Calculated properties

r2SCAN+rVV10 predicts that an antipolar Pbca ZrO₂ (001) slab in vacuum (6 cation layers) (indexing cell: 10.1 × 5.3 × 5.1 Å, surfaces: bare, defects per 53 Å² cell: 2 Y_Zr and 1 V_O, dopant position: outermost cation layer) (remark: this method missed its lab check; includes a lasting rearrangement of the host; the doped film is only metastable with the dopants in the middle; includes a rearrangement of a face with the dopants in the middle) has an yttrium segregation energy with respect to the slab center (negative values favor segregation) of -0.602 eV per Y.

r2SCAN+rVV10 + SOC gives Co_Mo–V_Te complex in free-standing monolayer 2H-MoTe₂ (remark: such values missed their lab check) a transition level ε(2+/+) measured from the VBM of -0.57 eV, a transition level ε(2+/+) measured down from the CBM of 1.61 eV, a position of the +2/+1 defect transition level relative to E_vac of -5.52 eV, a transition level ε(+/0) measured from the VBM of -0.16 eV, a transition level ε(+/0) measured down from the CBM of 1.20 eV and a position of the +1/0 defect transition level relative to E_vac of -5.10 eV.

rev-vdW-DF2 predicts that the band of the bend of CH bonded to two C and N (the higher in wavenumber of 2 such; 2 modes per cell) at the reacting site after the step SiH3(NiPr2) → SiH3* + NiPr2* on adsorbate-free Ru(0001) (1.0 nm² supercell) (remark: such values missed their lab check in r2SCAN+rVV10; the product may have lower forms) has an intensity-weighted average harmonic wavenumber of 1297 cm^-1.

DD-r2SCAN predicts that the (S_N–S_N) defect complex in wurtzite aluminum nitride (ground-state structure at each charge state q) (remark: not checked against measurements) has a lowest principal elastic dipole moment at charge -1 and E_F = E_v (positive sign: defect expands the lattice) of 41.4 eV, an intermediate principal value of the elastic dipole tensor (positive = expansive) for charge state -1, Fermi level at the VBM of 41.6 eV and a largest principal value of the elastic dipole tensor in charge state -1 with the Fermi level at the VBM (positive for lattice expansion) of 47.3 eV.

binary-encounter-Bethe (BEB) theory on G0W0 levels//ωB97X-D3(BJ) gives gaseous CI2 (name: diiodomethylene) (remark: not checked against measurements) a total electron ionization cross section at 10 eV of 0.279 Å², a total electron ionization cross section at 12 eV of 1.50 Å², a total electron ionization cross section at 15 eV of 3.98 Å², a total electron ionization cross section at 20 eV of 7.23 Å², a total electron ionization cross section at 30 eV of 11.0 Å² and a total electron ionization cross section at 50 eV of 13.0 Å².

r2SCAN+rVV10 predicts that a gain peak (mostly the bend of CH bonded to two O) in the infrared difference spectrum (after less before, reacting groups only, field normal to the surface, 20 cm-1 line width) of the step O-HfCl3* + HCOOH → O-HfCl2(O2CH)* + HCl (earlier: HfCl4 binds at O-H and loses Cl as HCl) on α-cristobalite SiO₂(101) surface with 4.9 single silanol groups per nm² (1.6 nm² supercell) (remark: not checked against measurements; the product may have lower forms) has a ΔI_IR gained per cell (equal-height single line) of 64 km/mol.

DFT-PBEsol predicts that Sc on Au's site at the 1/2⟨110⟩ 60° dislocation in cubic Au (gold) in Fm3̄m (b = 1/2⟨110⟩, line direction ⟨110⟩, slip plane (111), defect spacing of 8.7 Å along the line) (remark: the same calculation in r2SCAN missed its lab check in other metals) has a segregation energy to the dislocation, sign chosen so that positive means attraction of 0.04 eV.

r2SCAN+rVV10//rev-vdW-DF2 gives the reaction Ti(N(CH3)2)2Cl2* → Ti(CH3NCH2)(N(CH3)2)Cl2* + H* on Si-terminated C54-TiSi2(111) precovered with 7.3 CH3 per nm² (1.36 nm² cell) (remark: the same calculation in rev-vdW-DF2 missed its lab check on clean surfaces' barriers; the layer has a lower arrangement that the search missed; the surface itself rearranges; counts from the reactant's rearranged layer; may include a further rebuilding of the surface) a transition-state energy relative to the gas-phase reactant of 1.18 eV.

DD-PBE0 on HSE06 geometries predicts that the Os_Ga defect in wurtzite gallium(III) nitride in P6₃mc (charge +3, spin 1, about C3v symmetry, nucleus: Ga with 4 N at 1.94 to 1.96 Å, 4.55 Å from the atom with the most spin, mean of 3 alike) has a net spin within the atom's Voronoi cell of 0.001 electrons.

HSE06 on r2SCAN+rVV10 geometries gives polar orthorhombic (Pca21) Hf0.5Zr0.5O2 with Gd on 6.25% of the cation sites and compensating vacancies on 1.56% of the O sites ((001) film at +2% biaxial strain, one quasi-random Hf15Zr15Gd2O63 cell, uniform polarization reversal with the polar and spacer layers swapping roles) (remark: not checked against measurements; the path passes a structure below both polar states; probably an upper bound; may be too low, as this method's own top may lie elsewhere) a barrier height for polarization switching of 6.6 meV per formula unit.

HISS gives Co on Y's site in cubic Y2O3 in Ia-3 (on the Y site with 6 O neighbours at a mean 2.28 Å, net spin 5 μB at charge +3 and 6 μB at charge +2) (remark: the same atoms are lower as another defect; may be a broken-symmetry spin state; the spin is unsure) a mass-weighted lattice relaxation ΔQ between the +3 and +2 charge states of 2.90 amu^½ Å and a largest single-atom relaxation between charge states +3 and +2 of 0.18 angstrom.

DD-PBE0 on r2SCAN+rVV10 geometries predicts that a periodically repeated stack of (100)-oriented TiO₂ and ZrO₂ layers on a common anatase lattice (alternating 2 and 2 cation layers, stress-free, space group P2/c) (remark: not checked against measurements) has a calculated E_g of 4.49 eV.

HISS predicts that a C dangling bond (backed by three C, a C on a Si site of the top layer) with added NH2 near the interface of SiO2 on the polar faces of 4H-SiC (model 4) (in the 4H-SiC, 1.1 Å away from interface 1 with SiO₂, Si face (0001)) (remark: one site in one model; the site was built around H, so may be tight; a lower structure may be missing; the defect moves or rebonds away from this site; its depth differs with its charge; not checked against measurements) has an E_b (positive if bound) relative to an isolated NH₂ radical at fixed charge +1 of 2.59 eV and a binding energy (positive if bound) relative to a free NH2 radical (Fermi level at the VBM of 4H-SiC) of 2.59 eV.

r2SCAN on HSE06 geometries gives Mn on Si's site in 3C-SiC in F-43m (3C polytype, charge -1, spin 2, about Cs symmetry, nucleus: Mn with 4 C at 2.01 to 2.02 Å, part of the defect and with the most spin) a net spin within the atom's Voronoi cell of 3.528 electrons.

DD-RSH-CAM predicts that Mn on Al's site in YAl3N4 in Cm (an ordered alloy, on the 2a site with 4 N neighbours at a mean 1.95 Å) (remark: less sure for a partly filled d or f shell; this method missed its lab check) has a transition level ε(3+/+) measured from the VBM of 0.70 eV, a transition level ε(3+/+) measured down from the CBM of 3.56 eV, a transition level ε(+/0) measured from the VBM of 0.84 eV, a transition level ε(+/0) measured down from the CBM of 3.42 eV, a transition level ε(0/−) measured from the VBM of 1.71 eV and a transition level ε(0/−) measured down from the CBM of 2.55 eV.

LC-ωPBE predicts that a Si dangling bond (backed by three Si, a centre of the Pb family) near the interface of Si(110)/SiO₂ interface (0.8 Å into the Si from interface 2, total charge 0, reaction: Si• + H2 → Si-H + H) (remark: one path at one site in one model; the same calculation in HSE06 missed its lab check) has a reaction energy ΔE_r with non-interacting reactants and non-interacting products of 1.08 eV.

ωB97M-V//ωB97X-D3(BJ) predicts that the product complex of the gas-phase ligand exchange Sb(N(CH3)2)3 + Si2H6 → SbH(N(CH3)2)2 + CH3N(CH3)SiH2SiH3 (multiplicity: singlet) (remark: not checked against measurements) has an enthalpy change from the free reactants at 298 K of -60.9 kJ mol⁻¹.

RPBE predicts that B substituting for Si at the coincidence interface of tetragonal MoSi₂(110) with O-terminated α-quartz SiO₂(0001) (one impurity atom per 1.59 nm², near-coincidence match of 9:7 surface cells, in-plane rotation 19°, misfit accommodated by straining SiO₂ 4.4% and 4%) (remark: not checked against measurements; an idealized interface, with no sites tried inside the SiO2; the partner has distorted; the solute relaxes over 1 Å off that site) has an impurity segregation energy at the most favourable site with respect to a substitutional lattice site in bulk MoSi₂ (negative = exothermic) of -1.51 eV.

DFT-PBEsol gives a single bismuth atom on the (100) face of platinum (remark: the same calculation in r2SCAN+rVV10 missed its lab check on metal adatoms) an adatom adsorption energy, E_ads = E(slab+atom) − E(slab) − E(atom) of -5.738 eV.

PBEsol on r2SCAN geometries gives Pt diffusing by the vacancy mechanism in tetragonal Ru₂Al₃ in I4/mmm (Pt substituting for Al together with an Al vacancy as the initial state, whose lowest-energy solute-vacancy complex places Pt on an Ru site) (remark: not checked against measurements; the host rearranges differently round the pair and the lone vacancy) a vacancy–solute binding energy, positive for attraction of 0.73 eV.

ωB97X-D3(BJ) predicts that the gas-phase silylation SnCl2 + SiHCl3 → Sn(SiCl3)Cl + HCl has a r_Sn–Si (new bond in product 1) of 2.61 angstrom, a Mayer bond order of the first product's new tin–silicon bond of 0.89, a Hirshfeld atomic charge of tin in product 1 of 0.38 e, a distance between the newly bonded H and Cl atoms in the second product of 1.28 angstrom and a Mayer bond order (MBO) of the newly formed H–Cl bond in the second product of 0.99.

HSE06 ΔSCF on r2SCAN+rVV10 geometries gives a surface O atom (bonded to H and 2 Hf; 0.1 Å above the adsorbate-free surface's top heavy atom) beside reacted H2Se (split into HSe (on Hf) and H (on O)) on bare monoclinic HfO2(-111) (coverage 0.76 per nm²) (remark: its lab check passed, but had no case like this; other products may be lower) a binding energy E_b of the oxygen 1s level with respect to the vacuum level of the surface without adsorbates (calibrated to one measured line) of 536.96 eV and a binding energy offset of the oxygen 1s photoemission peak from the substrate's own peak of 1.48 eV.

DFT-r2SCAN gives cleavage on the (210) plane of CoSi2 in Fm-3m (fluorite-type structure, cut between atomic planes 0.59 Å apart, with Co outermost on one side and Si on the other) (remark: r2SCAN probably overstates the clean faces' magnetism) a rigid-body separation energy E_sep at a crack opening of 1.05 Å of 2.617 J m-2, a rigid-body separation energy E_sep at a crack opening of 1.4 Å of 3.325 J m-2, a rigid-body separation energy E_sep at a crack opening of 1.9 Å of 3.959 J m-2, a rigid-body separation energy E_sep at a crack opening of 2.6 Å of 4.400 J m-2, a rigid-body separation energy E_sep at a crack opening of 3.6 Å of 4.618 J m-2 and an ideal work of separation (rigid, fully separated) of 4.697 J m-2.

r2SCAN-D4/SMD//B3LYP-D4 gives Ge–O bond cleavage in Ge(OH)₃-OSiH₃ (a cluster model of SiGe oxide) by HF in aqueous solution (etchant 1 mol dm⁻³, 1 additional explicit solvent water, associative mechanism) (remark: this method missed its lab check; a structure keeps a stray imaginary mode) a G(first intermediate, adduct) − G(separated reactants) at 25 °C of 0.0 kJ mol⁻¹.

r2SCAN+rVV10//rev-vdW-DF2 gives H loss from CH₃NH* to give CH₃N* and H* on the Si-terminated (210) facet of HfSi (axis convention b < c < a) (remark: the same calculation in rev-vdW-DF2 missed its lab check) a forward barrier E_a,fwd, referenced to the adsorbed reactant of 0.85 eV.

G0W0@ωB97X-D3(BJ)//ωB97X-D3(BJ) predicts that gaseous SnEtCl (name: chloro(ethyl)tin) (remark: not checked against measurements) has an E_B of occupied level 8 (numbered from the HOMO, degenerate levels grouped) of 15.6 eV, an E_B of occupied level 9 (numbered from the HOMO, degenerate levels grouped) of 20.3 eV, an E_B of occupied level 10 (numbered from the HOMO, degenerate levels grouped) of 24.0 eV and an E_B of occupied level 11 (numbered from the HOMO, degenerate levels grouped) of 24.1 eV.

r2SCAN on HSE06 geometries gives the (Mg_Al–Zr_Al) defect complex in α-aluminum oxide (charge +1, spin 1/2, about C1 symmetry, nucleus: Mg with 6 O at 1.89 to 2.37 Å, part of the defect, 2.37 Å from the atom with the most spin) a ²⁵Mg quadrupolar coupling constant C_Q of 10.3 MHz and a net spin within the atom's Voronoi cell of 0.004 electrons.

r2SCAN+rVV10 predicts that the reaction Si-O + HBr → Si-Br + H-O of one molecule with one Si-O bond in a-Si₄O₅N₂ (bond with the minimum transition-state energy among those sampled) (remark: barely checked against measurements; a learned potential made the glass; probably about 0.2 eV too low, to judge by coupled cluster on molecules) has an E_TS − E(lowest state of the molecule beside the bond) of 0.35 eV.

rev-vdW-DF2 predicts that CH₂C* → CHC* + H* on the Mo/Si-terminated (110) surface of tetragonal MoSi₂ (remark: not checked against measurements) has a reaction energy with each species adsorbed separately of 0.93 eV.

DFT-PBEsol predicts that Ru_Ti at the coincidence-site interface between C54 TiSi₂(001) and 3C-SiC(111) terminated by Si (area per solute 0.59 nm², commensurate at 3:7 surface cells, twist angle of 10.7°, in-plane strains of 1.6% and 1% in SiC, lattice axes labelled a < b < c) (remark: the same calculation in r2SCAN missed its lab check; an idealized interface, with no sites tried inside the SiC; includes a transfer of charge that parted faces wouldn't have) has a free-surface minus interface segregation energy per solute atom (Rice-Wang, negative = embrittling), with the solute on the SiC fracture surface of 2.79 eV.

PBEsol on HSE06 geometries predicts that the (F_O–F_O) defect complex in rutile (titania) (charge +1, spin 1/2, about C1 symmetry, nucleus: Ti with 6 O at 2.01 to 2.04 Å, with the most spin) (remark: hardly checked against measurements for such a metal; this charge is never the stable one; the orbital term is left out, and may be large) has a ⁴⁷Ti anisotropic hyperfine coupling b (A∥ = a + 2b) of 6.28 MHz.

HSE06-D3(BJ)//r2SCAN+rVV10 gives the reaction N-H* + N-AlMe(OiPr)* → (N)2Al(OiPr)* + CH4 (later ligand exchange; following N-H* + AlMe2(OiPr) → N-AlMe(OiPr)* + CH4; the grafted Al is bonded to one N and two NH2 of the surface) on β-Si₃N₄(0001) with respective NH₂ and NH surface densities of 6.0 and 6.0 nm⁻² (1.50 nm² surface cell) a calculated E_LUMO − E_HOMO of the thin slab before the step (surface states counted) of 4.31 eV, a pre-reaction HOMO level of the slab relative to E_vac of -5.18 eV and a lowest unoccupied eigenvalue of the slab prior to the step (E_vac = 0) of -0.87 eV.